Q: What does r²SCAN+rVV10 give for the reaction [C5HF6O2]* + Ru(tmm)(CO)3 → [C5HF6O2]Ru(tmm)(CO)2* + CO (Ru(tmm)(CO)3 = tricarbonyl(trimethylenemethane)ruthenium) at a full inhibitor layer of hexafluoroacetylacetone (enol) (bound by Hhfac + NH2* → C5HO2F6* + NH3; 1.7 per nm²) on NH2/NH-terminated amorphous Si3N4 (4.3 NH2/nm², 4.3 NH/nm²) (simulation cell cross-section 1.16 nm²) (remark: not checked against measurements; its edge-sharing tetrahedra may be unusually reactive; one patch of a glass that a learned potential made; the slab has a lower form)?
A: The ETS − E(separated reactants) is 1.56 eV, the activation energy from the adsorbed state is 2.12 eV, the reaction energy from the separated reactants to the adsorbed products is 1.26 eV and the reaction energy including product desorption, relative to the separated reactants is 1.26 eV.

Task: estimate the rev-vdW-DF2//r²SCAN+rVV10 result for the reaction [C4H7O]* + Mo(PhEt)2 → [C4H7O]Mo(PhEt)* + PhEt (Mo(PhEt)2 = bis(ethylbenzene)molybdenum) at a full inhibitor layer of butanal (bound by butanal → C4H7O* + ½ H2; 4.0 per nm²), less one molecule per cell, on clean (110) surface of tungsten (simulation cell cross-section 1.48 nm²) (remark: not checked against measurements; from a constrained structure, not a true saddle; the true top may be higher).
Answer: ETS − E(separated reactants) 0.95 eV and activation energy from the adsorbed state 1.82 eV

Task: estimate the optB88-vdW//r²SCAN+rVV10 result for the reaction O-H* + MoO2Cl2 → O-MoO2Cl* + HCl at a full inhibitor layer of ethanol (bound by EtOH + OH* → C2H5O* + H2O; 3.4 per nm²) on amorphous SiO2 with 4.1 OH per 100 Å² of surface (simulation cell cross-section 1.45 nm²) (remark: not checked against measurements; one patch of a glass that a learned potential made; the slab has a lower form).
Answer: ETS − E(separated reactants) 0.58 eV, activation energy from the adsorbed state 1.29 eV, reaction energy from the separated reactants to the adsorbed products 0.08 eV and reaction energy including product desorption, relative to the separated reactants 0.00 eV

Q: What does rev-vdW-DF2//r²SCAN+rVV10 give for the reaction O-[C5H13O2Si]* + Hf(NMe2)4 → O-Hf(NMe2)3* + [C5H13O2Si]NMe2* (Hf(NMe2)4 = tetrakis(dimethylamido)hafnium) at a full inhibitor layer of trimethoxy(propyl)silane (bound by Si(nPr)(OMe)3 + H* → SiC5H13O2* + CH4O; 2.3 per nm²), less one molecule per cell, on hydroxylated m-ZrO2(-111) slab carrying 4.5 bridging OH per nm² (simulation cell cross-section 1.33 nm²) (remark: not checked against measurements; from a constrained structure, not a true saddle; the true top may be higher)?
A: The ETS − E(separated reactants) is 0.71 eV and the activation energy from the adsorbed state is 2.34 eV.

Task: estimate the rev-vdW-DF2//r²SCAN+rVV10 result for the reaction O-H* + MoOCl4 → O-MoOCl3* + HCl at a full inhibitor layer of ethanol (bound by EtOH + OH* → C2H5O* + H2O; 5.4 per nm²), less one molecule per cell, on amorphous Al2O3 with 7.2 OH per nm² (1.11 nm² cell) (remark: not checked against measurements; from a constrained structure, not a true saddle; one patch of a glass that a learned potential made; the slab has a lower form).
Answer: ETS − E(separated reactants) 1.23 eV, activation energy from the adsorbed state 2.01 eV and ETS(inhibited) − ETS(uninhibited), each at its best site 2.22 eV

Q: What does r²SCAN+rVV10 give for the reaction HfCl4 → HfCl3* + Cl* at a full inhibitor layer of ethanol (bound by EtOH → C2H5O* + ½ H2; 5.7 per nm²), less one molecule per cell, on bare Ru(0001) (1.57 nm² cell) (remark: not checked against measurements; a higher saddle may lie on the way; an unconfirmed saddle; the inhibitors move aside, over an unknown barrier)?
A: The ETS − E(separated reactants) is -2.92 eV and the ETS(inhibited) − ETS(uninhibited), each at its best site is -0.10 eV.

Task: estimate the r²SCAN+rVV10 result for the reaction Si-CH3 + HCl → Si-Cl + CH4 of one molecule with one Si-CH3 bond in hydrogenated amorphous SiC with 42 atomic percent hydrogen (simulated as Si40C44H60) (at one 1.88 Å bond picked for a low transition state and as typical, with the attacked Si bonded to 4 C, and the leaving C to 3 H and 1 Si at angles of 106°, 108° and 120° to the bond) (remark: barely checked against measurements; the glass is a bond-switching model; probably about 0.2 eV too low, to judge by coupled cluster on molecules; a higher saddle may lie on the way).
Answer: ΔE‡ (relative to the separated gas molecule and glass) 1.15 eV and transition-state energy above the molecule's lowest state beside the bond 0.89 eV

Task: estimate the r²SCAN+rVV10 result for the reaction O-H* + Hf(NMe2)4 → O-Hf(NMe2)3* + HNMe2 (Hf(NMe2)4 = tetrakis(dimethylamido)hafnium) at a full inhibitor layer of (dimethylamino)trimethylsilane (bound by SiMe3(NMe2) + H* → SiC3H9* + C2H7N; 2.7 per nm²) on amorphous MoO3 with 4.1 OH/nm² (model of the native oxide on Mo) (simulation cell cross-section 1.46 nm²) (remark: not checked against measurements; a surface atom is drawn up, over an unknown barrier; from a constrained structure, not a true saddle; may be too low, as electrons probably enter the slab's coarsely sampled conduction band; one patch of a glass that a learned potential made; the top may be a constrained point on the way into the layer).
Answer: ETS − E(separated reactants) -0.11 eV

Q: What does r²SCAN+rVV10 give for the reaction [C6H6N]* + Hf(OiPr)4 → OiPr* + [C6H6N]Hf(OiPr)3 (Hf(OiPr)4 = tetraisopropoxohafnium) at a full inhibitor layer of aniline (bound by aniline → C6H6N* + ½ H2; 5.4 per nm²), less one molecule per cell, on clean (111) surface of copper (simulation cell cross-section 1.48 nm²) (remark: not checked against measurements; a surface atom is drawn up, over an unknown barrier; an inhibitor lifts off the surface, over an unknown barrier; from a constrained structure, not a true saddle)?
A: The ETS − E(separated reactants) is 2.20 eV and the activation energy from the adsorbed state is 3.07 eV.

Q: What does optB88-vdW//r²SCAN+rVV10 give for the reaction [C2F3O2]* + MoCl5 → Cl* + [C2F3O2]MoCl4* at a full inhibitor layer of CF3COOH (bound by CF3COOH → C2O2F3* + ½ H2; 5.6 per nm²), less one molecule per cell, on bare TiN(100) (1.78 nm² cell) (remark: not checked against measurements; from a constrained structure, not a true saddle)?
A: The ETS − E(separated reactants) is 1.47 eV and the activation energy from the adsorbed state is 2.09 eV.

Q: What does optB88-vdW//r²SCAN+rVV10 give for the reaction Ru(EtCp)2 → C14H17Ru* + H* (by C-H scission; Ru(EtCp)2 = bis(ethylcyclopentadienyl)ruthenium) at a full inhibitor layer of ethanol (bound by EtOH → C2H5O* + ½ H2; 5.9 per nm²), less one molecule per cell, on clean (110) surface of molybdenum (simulation cell cross-section 1.54 nm²) (remark: not checked against measurements; the reference layer relaxed to a lower form)?
A: The ETS − E(separated reactants) is 0.47 eV, the activation energy from the adsorbed state is 1.28 eV, the ETS(inhibited) − ETS(uninhibited), each at its best site is 2.96 eV and the reaction energy from the separated reactants to the adsorbed products is -0.70 eV.

Q: What does rev-vdW-DF2 on r²SCAN+rVV10 geometries give for the reaction Si-N + NH3 → Si-NH2 + H-N of one molecule with one Si-N bond in a-SiOCN (11 at.% H, Si40O40N18C10H14 supercell) (attack on Si with 1 O, 2 N and 1 C ligands, at one bond of length 1.8 Å selected for a low TS, leaving N bridging 3 Si at 111° and 131° relative to the bond) (remark: barely checked against measurements; the glass is a bond-switching model; probably about 0.2 eV too low, to judge by coupled cluster on molecules)?
A: The ΔE‡ (relative to the separated gas molecule and glass) is 0.48 eV.

Q: What does r²SCAN+rVV10 give for the reaction N-H* + Hf(NMe2)4 → N-Hf(NMe2)3* + HNMe2 (Hf(NMe2)4 = tetrakis(dimethylamido)hafnium) on amorphous Si2N2O with 1.7 NH2, 3.4 OH and 3.4 NH per nm² (1.18 nm² cell) (remark: this method missed its lab check on barriers; its edge-sharing tetrahedra may be unusually reactive; one patch of a glass that a learned potential made; the saddle may be that of another motion; the slab has a lower form)?
A: The ETS − E(separated reactants) is -1.14 eV.

Task: estimate the rev-vdW-DF2//r²SCAN+rVV10 result for the reaction O-H* + HfCl4 → O-HfCl3* + HCl at a full inhibitor layer of (dimethylamino)trimethylsilane (bound by SiMe3(NMe2) + H* → SiC3H9* + C2H7N; 2.5 per nm²), less one molecule per cell, on amorphous HfO2 with 6.7 OH per 100 Å² of surface (simulation cell cross-section 1.19 nm²) (remark: not checked against measurements; from a constrained structure, not a true saddle; one patch of a glass that a learned potential made; the products lie above the transition state).
Answer: ETS − E(separated reactants) -0.76 eV and ETS(inhibited) − ETS(uninhibited), each at its best site 0.55 eV

Q: What does r²SCAN+rVV10 give for the reaction Si-N + H2O → Si-OH + H-N of one molecule with one Si-N bond in a-SiN:H ([H] = 20 at.%, cell composition Si44N62H26) (at one 1.74 Å bond chosen for a low-lying TS, where the attacked Si has 4 N neighbors and the leaving N has 1 H and 2 Si, at 115° and 124° to the bond) (remark: barely checked against measurements; the glass is a bond-switching model; probably about 0.2 eV too low, to judge by coupled cluster on molecules; the attacked bond doesn't fully break)?
A: The ΔE‡ (relative to the separated gas molecule and glass) is 0.12 eV.

Q: What does HSE06-D3(BJ)//r²SCAN+rVV10 give for the reaction O-H* + Ru(tmm)(CO)3 → O-Ru(CO)3(tmm·H)* (Ru(tmm)(CO)3 = tricarbonyl(trimethylenemethane)ruthenium) at a full inhibitor layer of trimethoxy(propyl)silane (bound by Si(nPr)(OMe)3 + H* → SiC5H13O2* + CH4O; 2.0 per nm²) on amorphous TiO2 with 4.1 OH per nm² (1.46 nm² cell) (remark: not checked against measurements; one patch of a glass that a learned potential made)?
A: The ETS − E(separated reactants) is 1.50 eV, the activation energy from the adsorbed state is 2.20 eV, the ETS(inhibited) − ETS(uninhibited), each at its best site is 1.28 eV and the reaction energy from the separated reactants to the adsorbed products is 0.00 eV.

Q: What does HSE06-D3(BJ)//r²SCAN+rVV10 give for the reaction [C2H5O]* + MoCl5 → Cl* + [C2H5O]MoCl4 at a full inhibitor layer of ethanol (bound by EtOH + OH* → C2H5O* + H2O; 5.6 per nm²), less one molecule per cell, on Cu native-oxide surrogate, Cu2O(100) with 5.6 bridging OH per square nanometer (simulation cell cross-section 1.43 nm²) (remark: not checked against measurements; from a constrained structure, not a true saddle; its electronic state is in doubt)?
A: The ETS − E(separated reactants) is -0.98 eV and the activation energy from the adsorbed state is 0.81 eV.

Q: What does PBE0-D3(BJ) on r²SCAN+rVV10 geometries give for the reaction Si-N + CH3OH → Si-OCH3 + H-N of one molecule with one Si-N bond in amorphous hydrogenated silicon carbonitride (a-SiCN:H) containing 39 at.% hydrogen (Si36N22C28H54 model) (for one 1.76 Å Si–N linkage taken as typical, its attacked Si having 4 bonds to N and its outgoing N having 1 to H and 2 to Si, at 112° and 113° to the linkage) (remark: barely checked against measurements; the glass is a bond-switching model; probably about 0.2 eV too low, to judge by coupled cluster on molecules; the highest of 2 saddles)?
A: The ΔE‡ (relative to the separated gas molecule and glass) is 2.31 eV and the transition-state energy above the molecule's lowest state beside the bond is 2.95 eV.

Task: estimate the rev-vdW-DF2//r²SCAN+rVV10 result for the reaction CoCp2 → Co(C5H5)* + C5H5* (CoCp2 = bis(cyclopentadienyl)cobalt) at a full inhibitor layer of aniline (bound by aniline → C6H6N* + ½ H2; 2.0 per nm²), less one molecule per cell, on clean (0001) surface of cobalt (simulation cell cross-section 1.47 nm²) (remark: not checked against measurements; from a constrained structure, not a true saddle).
Answer: ETS − E(separated reactants) -0.35 eV, activation energy from the adsorbed state 0.68 eV and ETS(inhibited) − ETS(uninhibited), each at its best site 0.51 eV

Task: estimate the r²SCAN on r²SCAN+rVV10 geometries result for the reaction Si-Si + H2 → Si-H + H-Si of one molecule with one Si-Si bond in hydrogenated amorphous silicon (a-Si:H) containing 10% hydrogen (H12Si108 supercell) (lowest-lying among such bonds considered) (remark: barely checked against measurements; a learned potential made the glass; some cells of the glass have a lower form; probably about 0.2 eV too low, to judge by coupled cluster on molecules).
Answer: ΔE‡ (relative to the separated gas molecule and glass) 0.94 eV